Calculated properties

We ran HSE06 on r2SCAN geometries on an O atom (bonded to 2 In and 1 Ga; to 2 In, 1 Ga and 1 Zn without the defect; 3.26 Å from the defect) at interstitial H (charge -1; as a hydroxyl; nearest metals Zn at 2.3 Å, Ga at 2.3 Å, In at 2.6 Å, In at 2.8 Å and In at 2.8 Å) in amorphous InGaZnO4 of low density (4.75 g/cm³) (remark: such values missed their lab check; a learned potential made the glass; it may ionize in a larger cell; metals trap two of the electrons, and in HSE06 such forms are almost never as stable as charge +1; includes a lasting rearrangement of the glass; the sign means little, as η is near 1) and found that its ¹⁷O quadrupole coupling constant (C_Q) is -4.75 MHz.